Calculated properties

r²SCAN molecular dynamics gives the recoil ejection of CuO from the surface of initially clean Cu(111) surface with O at a coverage of 6.1 × 10¹⁴ cm⁻² (kick along the outward normal to the group CuO as a whole with ligands that it shared with its neighbours, which has 9 Cu-Cu and 2 O-Cu bonds to the surface and whose Cu lies 1.13 Å below the highest atom, 0.66 nm² cell at 0 K, one trajectory after a recoil of 7.654 eV) a magnetisation integrated within the CuO group's atomic spheres at t = 13.5 fs of 0.00 Bohr magnetons, a magnetisation integrated within the CuO group's atomic spheres at t = 26.33 fs of 0.00 Bohr magnetons, a magnetisation integrated within the CuO group's atomic spheres at t = 42.09 fs of 0.00 Bohr magnetons, a magnetisation integrated within the CuO group's atomic spheres at t = 61.57 fs of 0.00 Bohr magnetons, a magnetisation integrated within the CuO group's atomic spheres at t = 80.65 fs of 0.00 Bohr magnetons and a magnetisation integrated within the CuO group's atomic spheres at t = 98.5 fs of 0.00 Bohr magnetons.